Calculated properties

gaseous CoCp2, name: bis(cyclopentadienyl)cobalt
functional: r²SCAN-D4//ωB97X-D3(BJ)
remark: not checked against measurements
anion VDE: 1.03 eV

gaseous RuF3(NH2), name: amidotrifluororuthenium
functional: PBE0-D3(BJ)//ωB97X-D3(BJ)
remark: not checked against measurements
anion VDE: 3.43 eV

gaseous CH2NMe2, name: dimethylaminomethyl radical
functional: ωB97M-V//ωB97X-D3(BJ)
remark: not checked against measurements; the ion is at best metastable
anion VDE: 0.22 eV

gaseous ZrF4(OMe2), name: (dimethyl ether)tetrafluorozirconium
functional: r²SCAN-D4//ωB97X-D3(BJ)
remark: not checked against measurements; the ion is at best metastable
anion VDE: 1.07 eV

gaseous ZrH, name: zirconium monohydride
functional: B2GP-PLYP-D3(BJ)//ωB97X-D3(BJ)
remark: not checked against measurements; spin-contaminated
anion VDE: 0.71 eV

gaseous NiS, name: nickel monosulfide
functional: CCSD(T)//ωB97X-D3(BJ)
remark: not checked against measurements; a ground state's spin is unsure; spin-contaminated; not a one-electron transition, so may not be a spectrum's first strong band
anion VDE: 1.74 eV

gaseous GeMe2I2, name: diiododimethylgermane
functional: ωB97M-V//ωB97X-D3(BJ)
remark: not checked against measurements; probably a little low, as the bonds to iodine come out too short
anion VDE: 2.58 eV

gaseous TaClBr2, name: dibromochlorotantalum
functional: B2GP-PLYP-D3(BJ)//ωB97X-D3(BJ)
remark: not checked against measurements
anion VDE: 1.78 eV

gaseous AlH3(thf), name: trihydrido(tetrahydrofuran)aluminium
functional: CCSD(T)//ωB97X-D3(BJ)
remark: not checked against measurements; the ion is at best metastable
vertical electron detachment energy of the weakly bound anionic fragment complex: 1.25 eV

gaseous Sc(SH), name: (sulfanyl)scandium
functional: CCSD(T)//ωB97X-D3(BJ)
remark: not checked against measurements
anion VDE: 1.35 eV

gaseous Ta(SH)3, name: tris(sulfanyl)tantalum
functional: CCSD(T)//ωB97X-D3(BJ)
remark: not checked against measurements
VDE of the rearranged anion: 2.04 eV

gaseous CH2I2, name: diiodomethane
functional: r²SCAN-D4//ωB97X-D3(BJ)
remark: not checked against measurements; not a one-electron transition, so may not be a spectrum's first strong band
vertical electron detachment energy of the weakly bound anionic fragment complex: 3.15 eV

gaseous Rh(thd)(CO), name: carbonyl(2,2,6,6-tetramethyl-3,5-heptanedionato)rhodium
functional: ωB97M-V//ωB97X-D3(BJ)
remark: not checked against measurements; spin-contaminated
anion VDE: 2.14 eV

gaseous NiH2, name: nickel dihydride
functional: PBE0-D3(BJ)//ωB97X-D3(BJ)
remark: not checked against measurements
anion VDE: 1.72 eV

gaseous HfCl(NH2)3, name: triamidochlorohafnium
functional: ωB97M-V//ωB97X-D3(BJ)
remark: not checked against measurements; the ion is at best metastable
anion VDE: 0.99 eV

gaseous FeS2, name: iron disulfide
functional: r²SCAN-D4//ωB97X-D3(BJ)
remark: not checked against measurements
anion VDE: 3.50 eV